Calculated properties

| compound | symmetry | theory | result |
|---|---|---|---|
| Au$_{2}$AgPd$_{4}$ | C2/m | PBEsol | calculated VBM–CBM gap 0.00 eV |
| Ga$_{2}$CuNiPt$_{4}$ | P4/mmm | r²SCAN | DOS near E$_{F}$ (about ±0.2 eV) 0.509 states/eV per atom |
| W3Ru2 | R-3m | MACE-MPA-0 (machine-learned potential) | formation enthalpy 0.27 eV atom⁻¹ |
| W$_{6}$Mo | C2/m | r²SCAN | minimum first-shell distance around W 2.742 Å; longest W bond length in the first coordination shell 2.750 Å |